## SiH$_3$-SiH$_3$ + HF reaction in water (Si–Si cleavage, cluster model of Si), associative attack at 1 molar etchant, with 3 more water molecules included explicitly
ωB97M-V/C-PCM//B3LYP-D4 results
remark: this method missed its lab check
ΔG of the reactant complex vs. separated reactants (25 °C): 33.3 kJ mol⁻¹
ΔG$_{IM}$ relative to the sum of the isolated reactants (adduct intermediate, T = 25 °C): 96.9 kJ mol⁻¹
ΔG(TS2) vs. separated reactants (Si–Si cleavage, 2 H transfers, 25 °C): 120.0 kJ mol⁻¹
Gibbs free energy of the product complex relative to the separated reactants at 25 °C: -61.9 kJ mol⁻¹

## wet-etch step in which aqueous F⁻ breaks the Nb-N bond of NbO(OH)₂-NHNbO(OH)₂ (a surface cluster model of surface-oxidized niobium nitride), 3 additional explicit H₂O, etchant at 1 mol L⁻¹, path starting with binding of the new group at the metal center
PBE0-D3(BJ)/SMD//B3LYP-D4 results
remark: this method missed its lab check; includes the metal's uptake of water; the metal may hold too few waters; forms with a further bridge, which can be much lower, were left out
ΔG of the reactant complex vs. separated reactants (25 °C): -42.9 kJ mol⁻¹
ΔG$_{TS1}$ relative to the sum of the isolated reactants (Nb–F bond making, T = 25 °C): -32.3 kJ mol⁻¹
G(intermediate) − G(separated reactants) at 25 °C (bond intact, new non-aqua ligand on the metal): -77.3 kJ mol⁻¹
Gibbs free energy of the product complex relative to the separated reactants at 25 °C: -115.3 kJ mol⁻¹

## aqueous Si-N acid hydrolysis of Si(OH)$_3$-NHSiH$_3$ (SiN cluster model) with H$_3$O⁺, associative attack at 1 molar etchant, with 3 more water molecules included explicitly
PBE0-D3(BJ)/SMD//B3LYP-D4 results
remark: this method missed its lab check
ΔG of the reactant complex vs. separated reactants (25 °C): 20.3 kJ mol⁻¹
ΔG$_{TS1}$ relative to the sum of the isolated reactants (Si–O bond making, T = 25 °C): 40.8 kJ mol⁻¹
Gibbs free energy of the first intermediate (adduct) relative to the separated reactants at 25 °C: 26.1 kJ mol⁻¹
G$_{rel}$ of intermediate 2 (adduct, 25 °C, reference: reactants at infinite separation): 36.4 kJ mol⁻¹
Gibbs free energy of TS3 (Si-N bond cleavage) relative to the separated reactants at 25 °C: 43.1 kJ mol⁻¹
Gibbs free energy of the product complex relative to the separated reactants at 25 °C: -29.4 kJ mol⁻¹

## Si–N bond cleavage by HF together with H$_3$O⁺ in the silicon nitride cluster model Si(NH$_2$)F$_2$-NHSiH$_3$ in aqueous solution, with 3 extra water molecules treated explicitly, 1 mol L⁻¹ preassembled etchant, via an associative pathway
ωB97M-V/SMD//B3LYP-D4 results
remark: this method missed its lab check
ΔG of the reactant complex vs. separated reactants (25 °C): 16.5 kJ mol⁻¹
Gibbs free energy of the first transition state (Si-O bond formation and H transfer) relative to the separated reactants at 25 °C: 22.2 kJ mol⁻¹
Gibbs free energy of the first intermediate (adduct) relative to the separated reactants at 25 °C: -19.6 kJ mol⁻¹
Gibbs free energy of TS2 (3 H transfers) relative to the separated reactants at 25 °C: -16.6 kJ mol⁻¹
G$_{rel}$ of intermediate 2 (adduct, 25 °C, reference: reactants at infinite separation): -22.7 kJ mol⁻¹
G(TS3, H transfer) − G(isolated reactants) at 25 °C: -18.1 kJ mol⁻¹

## HF$_2$⁻-induced splitting of Si(NH$_2$)$_3$-NHSi(CH$_3$)$_3$ (SiCN model cluster) at its Si–N bond under aqueous conditions, associative attack at 1 molar etchant, with 3 more water molecules included explicitly
ωB97M-V/C-PCM//B3LYP-D4 results
remark: this method missed its lab check
ΔG of the reactant complex vs. separated reactants (25 °C): 36.0 kJ mol⁻¹
ΔG$_{TS1}$ relative to the sum of the isolated reactants (Si–F bond making, T = 25 °C): 54.7 kJ mol⁻¹
Gibbs free energy of the first intermediate (adduct) relative to the separated reactants at 25 °C: -10.7 kJ mol⁻¹
G$_{rel}$ of intermediate 2 (adduct, 25 °C, reference: reactants at infinite separation): 43.6 kJ mol⁻¹
G(TS3, H transfer) − G(isolated reactants) at 25 °C: 42.3 kJ mol⁻¹
ΔG(separated reactants → adduct IM3) at 25 °C: 19.7 kJ mol⁻¹

## aqueous reaction of water with the B$_2$O$_3$ model cluster B(OH)$_2$-OB(OH)$_2$ that breaks the B–O bond, microsolvated by 3 additional waters, in pure water, associative channel
r²SCAN-D4/SMD//B3LYP-D4 results
remark: this method missed its lab check
ΔG of the reactant complex vs. separated reactants (25 °C): 4.8 kJ mol⁻¹
ΔG$_{TS1}$ relative to the sum of the isolated reactants (B–O bond making, T = 25 °C): 36.3 kJ mol⁻¹
Gibbs free energy of the first intermediate (adduct) relative to the separated reactants at 25 °C: 26.8 kJ mol⁻¹
G$_{rel}$ of intermediate 2 (adduct, 25 °C, reference: reactants at infinite separation): 34.3 kJ mol⁻¹
ΔG(separated reactants → adduct IM3) at 25 °C: 41.3 kJ mol⁻¹
TS4 Gibbs energy ΔG referenced to the separate reactants at 25 °C (B–O bond rupture): 43.7 kJ mol⁻¹

## the aqueous cleavage of the Hf-O bond of Hf(OH)3-OY(OH)2(H2O) (a cluster model of doped or mixed HfO2) by F⁻, 3 further explicit waters, etchant at 1 mol/L, a path on which the metal first binds the new group
ωB97M-V/SMD//B3LYP-D4 results
remark: this method missed its lab check; includes the metal's uptake of water; the metal may hold too few waters; forms with a further bridge, which can be much lower, were left out
ΔG of the reactant complex vs. separated reactants (25 °C): -60.0 kJ mol⁻¹
ΔG$_{TS1}$ relative to the sum of the isolated reactants (Hf–F bond making, T = 25 °C): -33.7 kJ mol⁻¹
G(intermediate) − G(separated reactants) at 25 °C (bond intact, new non-aqua ligand on the metal): -107.4 kJ mol⁻¹
ΔG of TS2 vs. separated reactants (Hf–O cleavage, 25 °C): -48.9 kJ mol⁻¹
Gibbs free energy of the product complex relative to the separated reactants at 25 °C: -59.1 kJ mol⁻¹

## the aqueous cleavage of the Si-N bond of Si(OH)3-N(SiH3)2 (a cluster model of silicon nitride) by F⁻ with NH4⁺, 3 further explicit waters, etchant at 1 mol/L, its parts already together, associative path
r²SCAN-D4/SMD//B3LYP-D4 results
remark: this method missed its lab check
ΔG of the reactant complex vs. separated reactants (25 °C): 8.7 kJ mol⁻¹
ΔG$_{TS1}$ relative to the sum of the isolated reactants (Si–F bond making, T = 25 °C): 36.2 kJ mol⁻¹
Gibbs free energy of the first intermediate (adduct) relative to the separated reactants at 25 °C: 20.1 kJ mol⁻¹
relative Gibbs energy of TS2 (hydrogen transfer, 25 °C, separated reactants as zero): 48.8 kJ mol⁻¹
G$_{rel}$ of intermediate 2 (adduct, 25 °C, reference: reactants at infinite separation): 38.7 kJ mol⁻¹
G(TS3, Si-N breaking + H transfer) − G(separated reactants) at 25 °C: 41.6 kJ mol⁻¹

## aqueous cleavage of the Si-N bond of Si(OH)3-NHSiH3 (a cluster model of silicon nitride) by H2O2 (keeping its O-O bond), associative attack at 1 molar etchant, with 3 more water molecules included explicitly
ωB97M-V/C-PCM//B3LYP-D4 results
remark: this method missed its lab check
ΔG of the reactant complex vs. separated reactants (25 °C): 16.7 kJ mol⁻¹
Gibbs free energy of the first intermediate (adduct) relative to the separated reactants at 25 °C: 94.4 kJ mol⁻¹
G$_{rel}$ of intermediate 2 (adduct, 25 °C, reference: reactants at infinite separation): 20.6 kJ mol⁻¹
Gibbs free energy of TS3 (Si-N bond cleavage) relative to the separated reactants at 25 °C: 33.2 kJ mol⁻¹
Gibbs free energy of the product complex relative to the separated reactants at 25 °C: -3.2 kJ mol⁻¹

## rupture of the silicon–carbon bond of the low-k organosilicate model compound Si(OSiH$_3$)$_3$-CH$_3$ by the OH⁻ anion in an aqueous medium, associative attack at 1 molar etchant, with 3 more water molecules included explicitly
PBE0-D3(BJ)/SMD//B3LYP-D4 results
remark: this method missed its lab check
ΔG of the reactant complex vs. separated reactants (25 °C): 38.2 kJ mol⁻¹
ΔG$_{TS1}$ relative to the sum of the isolated reactants (Si–O bond making, T = 25 °C): 68.0 kJ mol⁻¹
ΔG$_{IM}$ relative to the sum of the isolated reactants (adduct intermediate, T = 25 °C): 31.0 kJ mol⁻¹
ΔG‡(TS2) with respect to the separated reactants for Si–C scission with H transfer at 25 °C: 141.9 kJ mol⁻¹
Gibbs free energy of the product complex relative to the separated reactants at 25 °C: -95.5 kJ mol⁻¹

## Si-H cleavage reaction between the OH⁻ anion and SiGe in aqueous media (cluster model: Si(GeH$_3$)F$_2$-H), associative attack at 1 molar etchant, with 3 more water molecules included explicitly
ωB97M-V/C-PCM//B3LYP-D4 results
remark: this method missed its lab check
ΔG of the reactant complex vs. separated reactants (25 °C): 41.6 kJ mol⁻¹
Gibbs free energy of the first intermediate (adduct) relative to the separated reactants at 25 °C: -64.4 kJ mol⁻¹
ΔG of TS2 vs. separated reactants (Si–H cleavage, 25 °C): 7.4 kJ mol⁻¹
relative free energy of the bond-cleaved second intermediate bearing a new group on its center (25 °C, sum of isolated reactants set to zero): 4.2 kJ mol⁻¹
Gibbs free energy of the product complex relative to the separated reactants at 25 °C: -158.0 kJ mol⁻¹

## aqueous cleavage of the Si-O bond of Si(CH3)3-OSiH3 (a cluster model of a low-k organosilicate) by water (helped by H2PO4⁻), reactants plus 3 explicit H2O, etchant conc. 1 M, direct non-adduct route
LC-ωPBE-D3(BJ)/SMD//B3LYP-D4 results
remark: this method missed its lab check
ΔG of the reactant complex vs. separated reactants (25 °C): 14.7 kJ mol⁻¹
relative free energy of the TS (Si-O formation, Si-O cleavage and 4 H transfers, separated reactants = 0, 25 °C): 126.7 kJ mol⁻¹
Gibbs free energy of the product complex relative to the separated reactants at 25 °C: 28.7 kJ mol⁻¹

## the aqueous cleavage of the Si-Cl bond of SiCl3-Cl by F⁻, 3 further explicit waters, etchant at 1 mol/L, associative path
ωB97M-V/C-PCM//B3LYP-D4 results
remark: this method missed its lab check
ΔG of the reactant complex vs. separated reactants (25 °C): 41.7 kJ mol⁻¹
ΔG$_{IM}$ relative to the sum of the isolated reactants (adduct intermediate, T = 25 °C): -42.7 kJ mol⁻¹
ΔG of TS2 vs. separated reactants (Si–Cl cleavage, 25 °C): -31.1 kJ mol⁻¹
Gibbs free energy of the product complex relative to the separated reactants at 25 °C: -85.1 kJ mol⁻¹

## Si-Si bond cleavage in SiH$_2$(OH)-SiH$_2$OH (a cluster model of silicon) by HF in aqueous solution, associative attack at 1 molar etchant, with 3 more water molecules included explicitly
r²SCAN-D4/SMD//B3LYP-D4 results
remark: this method missed its lab check
ΔG of the reactant complex vs. separated reactants (25 °C): 6.1 kJ mol⁻¹
ΔG$_{TS1}$ relative to the sum of the isolated reactants (Si–F bond making, T = 25 °C): 44.8 kJ mol⁻¹
Gibbs free energy of the first intermediate (adduct) relative to the separated reactants at 25 °C: 38.7 kJ mol⁻¹
ΔG(TS2, Si–Si cleavage) vs. separated reactants at 25 °C: 74.7 kJ mol⁻¹
relative free energy of the bond-cleaved second intermediate bearing a new group on its center (25 °C, sum of isolated reactants set to zero): 54.5 kJ mol⁻¹
Gibbs free energy of TS3 (4 H transfers) relative to the separated reactants at 25 °C: 55.1 kJ mol⁻¹

## reaction of H$_3$O⁺(aq) with the SiO$_2$ model cluster Si(OSiH$_3$)F$_2$-OSiH$_3$ that hydrolyzes the Si–O bond, associative attack at 1 molar etchant, with 3 more water molecules included explicitly
r²SCAN-D4/SMD//B3LYP-D4 results
remark: this method missed its lab check; probably too high, as the hydronium must stay beside the bond
ΔG of the reactant complex vs. separated reactants (25 °C): 37.9 kJ mol⁻¹
ΔG$_{TS1}$ relative to the sum of the isolated reactants (Si–O bond making, T = 25 °C): 70.8 kJ mol⁻¹
Gibbs free energy of the first intermediate (adduct) relative to the separated reactants at 25 °C: 66.5 kJ mol⁻¹
relative Gibbs energy of TS2 (hydrogen transfer, 25 °C, separated reactants as zero): 70.1 kJ mol⁻¹
G$_{rel}$ of intermediate 2 (adduct, 25 °C, reference: reactants at infinite separation): 72.2 kJ mol⁻¹
ΔG(separated reactants → adduct IM3) at 25 °C: 71.9 kJ mol⁻¹

## aqueous cleavage of the Si-O bond of Si(OSiH3)(OH)2-OSiH3 (a cluster model of SiO2) by water (helped by NH4⁺), associative attack at 1 molar etchant, with 3 more water molecules included explicitly
PBE0-D3(BJ)/SMD//B3LYP-D4 results
remark: this method missed its lab check
ΔG of the reactant complex vs. separated reactants (25 °C): 13.4 kJ mol⁻¹
Gibbs free energy of the first intermediate (adduct) relative to the separated reactants at 25 °C: 66.0 kJ mol⁻¹
relative Gibbs energy of TS2 (hydrogen transfer, 25 °C, separated reactants as zero): 89.4 kJ mol⁻¹
G$_{rel}$ of intermediate 2 (adduct, 25 °C, reference: reactants at infinite separation): 87.6 kJ mol⁻¹
ΔG(separated reactants → adduct IM3) at 25 °C: 76.5 kJ mol⁻¹
TS4 Gibbs energy ΔG referenced to the separate reactants at 25 °C (Si–O bond rupture): 80.7 kJ mol⁻¹